DFT results

Crystal & Symmetry & System & Method & Remark & Result & observed \\
\hline
CdSnSb2 & R3m & - & LDA & - & near-Fermi-level density of states (DOS, window half-width ≈ 0.2 eV) 0.212 states/eV per atom; average electron speed at the Fermi level 4.812 10⁵ m/s & - \\
ordered Mg$_{0.5}$Zn$_{0.5}$B$_{2}$C$_{2}$ & P2/m & - & HSE06@PBE & - & calculated band gap E$_{g}$ 1.42 eV & - \\
GaSb (gallium(III) antimonide) & - & - & rSCAN & - & enthalpy of formation -0.24 eV atom⁻¹ & formation enthalpy -41.7 kJ/mol (ZnS type, 298 K) \\
ReMo$_3$S$_8$ & No. 25 & - & GFN1-xTB (tight binding) & doubtful: it relaxed to a cell whose proportions differ from the given one's by over 8% & mean atomic volume 17.7 Å^3/atom & - \\
IrRuNiAl$_{3}$ & P3m1 & - & MACE-MPA-0 (machine-learned potential) & - & enthalpy of formation -0.77 eV atom⁻¹ & - \\
Li$_{2}$SiO$_{3}$ (dilithium metasilicate) & Cmc2$_{1}$ & under biaxial strain of -2.4% in the (100) plane, other dimensions fixed & PBE & - & ε$_{∞}$ (isotropic average) 2.743; long-wavelength refractive index n$_{∞}$ averaged over polarisation directions 1.656 & unstrained Li2SiO3 (Cmc21): refractive index 1.591 (single crystal, at 589 nm, in the basal plane) \\
Mn$_{3}$Ni$_{9}$Ga$_{4}$ & P4/mmm & biaxially strained by +1.6% in the (001) plane & PET-OMat-S (machine-learned potential) & - & strain energy per atom 1.620 meV/atom; half-trace of the in-plane stress tensor (compression negative) 1.252 GPa & - \\
LiMgPt$_{4}$ & P$\bar{6}$ & - & PBEsol & - & calculated band gap E$_{g}$ 0.00 eV & - \\